crystal; case; functional; remark; result
gas-phase reaction InCl2(OtBu) → InCl(OtBu) + Cl; -; a collision-limit estimate on PBE0-D3(BJ); not checked against measurements; "log10 of an upper bound on the high-pressure rate constant in s⁻¹ at 200 °C -22.3; log10 of an upper bound on the high-pressure rate constant in s⁻¹ at 300 °C -15.4; log10 of an upper bound on the high-pressure rate constant in s⁻¹ at 400 °C -10.6"
the gas-phase reaction Y(nPr)Cl2 → YCl2 + nPr; -; a collision-limit estimate on ωB97M(2)//PBE0-D3(BJ); not checked against measurements; "log10 of an upper bound on the high-pressure rate constant in s⁻¹ at 200 °C -11.0; log10 of an upper bound on the high-pressure rate constant in s⁻¹ at 300 °C -5.7; log10 of an upper bound on the high-pressure rate constant in s⁻¹ at 400 °C -2.0"
gas-phase reaction NbCl4(hmds) → NbCl4 + hmds; hmds: bis(trimethylsilyl)amido; a collision-limit estimate on ωB97M(2)//PBE0-D3(BJ); not checked against measurements; "log10 of an upper bound on the high-pressure rate constant in s⁻¹ at 200 °C -13.4; log10 of an upper bound on the high-pressure rate constant in s⁻¹ at 300 °C -7.3; log10 of an upper bound on the high-pressure rate constant in s⁻¹ at 400 °C -3.0"
gas-phase reaction BiCl2(NEtMe) → BiCl2 + NEtMe; -; a collision-limit estimate on PBE0-D3(BJ); not checked against measurements; "log10 of an upper bound on the high-pressure rate constant in s⁻¹ at 200 °C 0.0; log10 of an upper bound on the high-pressure rate constant in s⁻¹ at 300 °C 3.4; log10 of an upper bound on the high-pressure rate constant in s⁻¹ at 400 °C 5.8"
gas-phase reaction WF5(SMe) → WF5 + SMe; -; a collision-limit estimate on ωB97M(2)//PBE0-D3(BJ); not checked against measurements; "log10 of an upper bound on the high-pressure rate constant in s⁻¹ at 200 °C -6.1; log10 of an upper bound on the high-pressure rate constant in s⁻¹ at 300 °C -1.7; log10 of an upper bound on the high-pressure rate constant in s⁻¹ at 400 °C 1.4"
the gas-phase reaction SnCl2(OiPr)2 → SnCl(OiPr)2 + Cl; -; a collision-limit estimate on r2SCAN-D4//PBE0-D3(BJ); not checked against measurements; "log10 of an upper bound on the high-pressure rate constant in s⁻¹ at 200 °C -20.8; log10 of an upper bound on the high-pressure rate constant in s⁻¹ at 300 °C -14.0; log10 of an upper bound on the high-pressure rate constant in s⁻¹ at 400 °C -9.3"
the gas-phase reaction ZnMe(iBu) → ZnMe + iBu; -; a collision-limit estimate on ωB97M-V//PBE0-D3(BJ); not checked against measurements; "log10 of an upper bound on the high-pressure rate constant in s⁻¹ at 200 °C -13.4; log10 of an upper bound on the high-pressure rate constant in s⁻¹ at 300 °C -7.7; log10 of an upper bound on the high-pressure rate constant in s⁻¹ at 400 °C -3.8"
the gas-phase reaction NbEtCl4 → NbCl4 + Et; -; a collision-limit estimate on PBE0-D3(BJ); not checked against measurements; "log10 of an upper bound on the high-pressure rate constant in s⁻¹ at 200 °C 3.5; log10 of an upper bound on the high-pressure rate constant in s⁻¹ at 300 °C 6.3; log10 of an upper bound on the high-pressure rate constant in s⁻¹ at 400 °C 8.2"
gas-phase reaction Sr(NH2)2 → Sr(NH2) + NH2; -; a collision-limit estimate on ωB97M-V//PBE0-D3(BJ); not checked against measurements; "log10 of an upper bound on the high-pressure rate constant in s⁻¹ at 200 °C -17.5; log10 of an upper bound on the high-pressure rate constant in s⁻¹ at 300 °C -11.6; log10 of an upper bound on the high-pressure rate constant in s⁻¹ at 400 °C -7.4"
gas-phase reaction Ge(NMe2)(OH)3 → Ge(NMe2)(OH)2 + OH; -; a collision-limit estimate on ωB97M-V//PBE0-D3(BJ); not checked against measurements; "log10 of an upper bound on the high-pressure rate constant in s⁻¹ at 200 °C -28.9; log10 of an upper bound on the high-pressure rate constant in s⁻¹ at 300 °C -20.7; log10 of an upper bound on the high-pressure rate constant in s⁻¹ at 400 °C -15.0"
gas-phase reaction CrO2(NH2)2 → CrO2(NH2) + NH2; -; a collision-limit estimate on r2SCAN-D4//PBE0-D3(BJ); not checked against measurements; "log10 of an upper bound on the high-pressure rate constant in s⁻¹ at 200 °C -13.0; log10 of an upper bound on the high-pressure rate constant in s⁻¹ at 300 °C -7.6; log10 of an upper bound on the high-pressure rate constant in s⁻¹ at 400 °C -3.8"
gas-phase reaction BHI2 → BHI + I; -; a collision-limit estimate on r2SCAN-D4//PBE0-D3(BJ); not checked against measurements; "log10 of an upper bound on the high-pressure rate constant in s⁻¹ at 200 °C -19.7; log10 of an upper bound on the high-pressure rate constant in s⁻¹ at 300 °C -13.3; log10 of an upper bound on the high-pressure rate constant in s⁻¹ at 400 °C -8.9"
gas-phase reaction SO2Cl2 → SO2Cl + Cl; -; a collision-limit estimate on ωB97M-V//PBE0-D3(BJ); not checked against measurements; "log10 of an upper bound on the high-pressure rate constant in s⁻¹ at 200 °C -10.2; log10 of an upper bound on the high-pressure rate constant in s⁻¹ at 300 °C -5.3; log10 of an upper bound on the high-pressure rate constant in s⁻¹ at 400 °C -1.9"
gas-phase reaction MgCp2(NHMe2) → MgCp2 + HNMe2; -; a collision-limit estimate on r2SCAN-D4//PBE0-D3(BJ); not checked against measurements; log10 of an upper bound on the high-pressure rate constant in s⁻¹ at 200 °C 12.3
gas-phase reaction Y(NHtBu)3 → Y(NHtBu)2 + NHtBu; -; a collision-limit estimate on r2SCAN-D4//PBE0-D3(BJ); not checked against measurements; "log10 of an upper bound on the high-pressure rate constant in s⁻¹ at 200 °C -18.7; log10 of an upper bound on the high-pressure rate constant in s⁻¹ at 300 °C -11.7; log10 of an upper bound on the high-pressure rate constant in s⁻¹ at 400 °C -6.8"
the gas-phase reaction MoF5(OiPr) → MoF5 + OiPr; -; a collision-limit estimate on ωB97M-V//PBE0-D3(BJ); "not checked against measurements; unsure, as CCSD(T) disagrees"; "log10 of an upper bound on the high-pressure rate constant in s⁻¹ at 200 °C -8.1; log10 of an upper bound on the high-pressure rate constant in s⁻¹ at 300 °C -3.2; log10 of an upper bound on the high-pressure rate constant in s⁻¹ at 400 °C 0.2"
gas-phase reaction [GaH2(OEt)]2 → 2 GaH2(OEt); -; a collision-limit estimate on r2SCAN-D4//PBE0-D3(BJ); not checked against measurements; "log10 of an upper bound on the high-pressure rate constant in s⁻¹ at 200 °C -1.1; log10 of an upper bound on the high-pressure rate constant in s⁻¹ at 300 °C 2.6; log10 of an upper bound on the high-pressure rate constant in s⁻¹ at 400 °C 5.2"
gas-phase reaction Mo(CO)5(PMe3) → Mo(CO)4(PMe3) + CO; -; a collision-limit estimate on r2SCAN-D4//PBE0-D3(BJ); not checked against measurements; "log10 of an upper bound on the high-pressure rate constant in s⁻¹ at 200 °C -2.0; log10 of an upper bound on the high-pressure rate constant in s⁻¹ at 300 °C 1.4; log10 of an upper bound on the high-pressure rate constant in s⁻¹ at 400 °C 3.8"
the gas-phase reaction HfCp(NMe2)3 → Hf(NMe2)3 + Cp; -; a collision-limit estimate on CCSD(T)//PBE0-D3(BJ); not checked against measurements; "log10 of an upper bound on the high-pressure rate constant in s⁻¹ at 200 °C -26.4; log10 of an upper bound on the high-pressure rate constant in s⁻¹ at 300 °C -18.3; log10 of an upper bound on the high-pressure rate constant in s⁻¹ at 400 °C -12.6"
gas-phase reaction SiH2Et2 → SiHEt2 + H; -; a collision-limit estimate on PBE0-D3(BJ); not checked against measurements; "log10 of an upper bound on the high-pressure rate constant in s⁻¹ at 200 °C -23.7; log10 of an upper bound on the high-pressure rate constant in s⁻¹ at 300 °C -16.6; log10 of an upper bound on the high-pressure rate constant in s⁻¹ at 400 °C -11.5"
gas-phase reaction BMe3(PMe3) → BMe3 + PMe3; -; a collision-limit estimate on ωB97M(2)//PBE0-D3(BJ); not checked against measurements; "log10 of an upper bound on the high-pressure rate constant in s⁻¹ at 200 °C 11.6; log10 of an upper bound on the high-pressure rate constant in s⁻¹ at 300 °C 12.8"
the gas-phase reaction WCl5(OSiMe3) → WCl5 + OSiMe3; -; a collision-limit estimate on ωB97M-V//PBE0-D3(BJ); "not checked against measurements; unsure, as CCSD(T) disagrees; spin-orbit coupling is treated only roughly"; "log10 of an upper bound on the high-pressure rate constant in s⁻¹ at 200 °C -15.2; log10 of an upper bound on the high-pressure rate constant in s⁻¹ at 300 °C -9.1; log10 of an upper bound on the high-pressure rate constant in s⁻¹ at 400 °C -4.8"
gas-phase reaction ScCp2(tBu) → ScCp2 + tBu; -; a collision-limit estimate on ωB97M-V//PBE0-D3(BJ); not checked against measurements; "log10 of an upper bound on the high-pressure rate constant in s⁻¹ at 200 °C -0.8; log10 of an upper bound on the high-pressure rate constant in s⁻¹ at 300 °C 3.0; log10 of an upper bound on the high-pressure rate constant in s⁻¹ at 400 °C 5.6"
the gas-phase reaction WF2 → WF + F; -; a collision-limit estimate on CCSD(T)//PBE0-D3(BJ); "not checked against measurements; spin-orbit coupling is treated only roughly; a ground state's spin is unsure"; "log10 of an upper bound on the high-pressure rate constant in s⁻¹ at 200 °C -48.7; log10 of an upper bound on the high-pressure rate constant in s⁻¹ at 300 °C -37.1; log10 of an upper bound on the high-pressure rate constant in s⁻¹ at 400 °C -28.9"
gas-phase reaction AlMe2(hfac) → AlMe2 + hfac; hfac: hexafluoroacetylacetonato; a collision-limit estimate on r2SCAN-D4//PBE0-D3(BJ); not checked against measurements; "log10 of an upper bound on the high-pressure rate constant in s⁻¹ at 200 °C -42.0; log10 of an upper bound on the high-pressure rate constant in s⁻¹ at 300 °C -31.0; log10 of an upper bound on the high-pressure rate constant in s⁻¹ at 400 °C -23.2"
the gas-phase reaction Zn(iBu)2 → Zn(iBu) + iBu; -; a collision-limit estimate on ωB97M-V//PBE0-D3(BJ); not checked against measurements; "log10 of an upper bound on the high-pressure rate constant in s⁻¹ at 200 °C -11.5; log10 of an upper bound on the high-pressure rate constant in s⁻¹ at 300 °C -5.9; log10 of an upper bound on the high-pressure rate constant in s⁻¹ at 400 °C -1.9"
gas-phase reaction ReCp(CO)2(NH3) → ReCp(CO)2 + NH3; -; a collision-limit estimate on CCSD(T)//PBE0-D3(BJ); not checked against measurements; "log10 of an upper bound on the high-pressure rate constant in s⁻¹ at 200 °C 0.1; log10 of an upper bound on the high-pressure rate constant in s⁻¹ at 300 °C 3.2; log10 of an upper bound on the high-pressure rate constant in s⁻¹ at 400 °C 5.3"
gas-phase reaction In(iPr-amd) → In + iPr-amd; iPr-amd: N,N'-diisopropylacetamidinato; a collision-limit estimate on ωB97M-V//PBE0-D3(BJ); "not checked against measurements; spin-orbit coupling is treated only roughly"; "log10 of an upper bound on the high-pressure rate constant in s⁻¹ at 200 °C -18.2; log10 of an upper bound on the high-pressure rate constant in s⁻¹ at 300 °C -12.1; log10 of an upper bound on the high-pressure rate constant in s⁻¹ at 400 °C -7.8"
gas-phase reaction TiMe(OMe)3 → Ti(OMe)3 + Me; -; a collision-limit estimate on r2SCAN-D4//PBE0-D3(BJ); not checked against measurements; "log10 of an upper bound on the high-pressure rate constant in s⁻¹ at 200 °C -6.5; log10 of an upper bound on the high-pressure rate constant in s⁻¹ at 300 °C -1.9; log10 of an upper bound on the high-pressure rate constant in s⁻¹ at 400 °C 1.3"
the gas-phase reaction CoCp(CO)(PF3) → CoCp(CO) + PF3; -; a collision-limit estimate on CCSD(T)//PBE0-D3(BJ); "not checked against measurements; a large T1 diagnostic"; "log10 of an upper bound on the high-pressure rate constant in s⁻¹ at 200 °C 0.4; log10 of an upper bound on the high-pressure rate constant in s⁻¹ at 300 °C 3.8; log10 of an upper bound on the high-pressure rate constant in s⁻¹ at 400 °C 6.2"
gas-phase reaction Se(CF3)Cl → SeCl + CF3; -; a collision-limit estimate on ωB97M(2)//PBE0-D3(BJ); not checked against measurements; "log10 of an upper bound on the high-pressure rate constant in s⁻¹ at 200 °C -9.4; log10 of an upper bound on the high-pressure rate constant in s⁻¹ at 300 °C -4.6; log10 of an upper bound on the high-pressure rate constant in s⁻¹ at 400 °C -1.3"
gas-phase reaction Ti(NCO)(NMe2)3 → Ti(NMe2)3 + NCO; -; a collision-limit estimate on CCSD(T)//PBE0-D3(BJ); not checked against measurements; "log10 of an upper bound on the high-pressure rate constant in s⁻¹ at 200 °C -36.1; log10 of an upper bound on the high-pressure rate constant in s⁻¹ at 300 °C -26.5; log10 of an upper bound on the high-pressure rate constant in s⁻¹ at 400 °C -19.8"